First-principles data

| Formula | System | Theory | r<sub>min</sub>(Ti–Ir) measured from the solute [angstrom] | Atoms-in-molecules (AIM) charge of the Ti solute atom [e] | Site volume of the Ti solute from Voronoi tessellation [Å^3] |
|---|---|---|---|---|---|
| Ti impurity at the Σ9 (221)[1-10] symmetric tilt grain boundary in face-centered cubic Ir | preferred segregation site, areal solute density 1/0.89 nm⁻² | r²SCAN | 2.62 | 1.63 | 14.1 |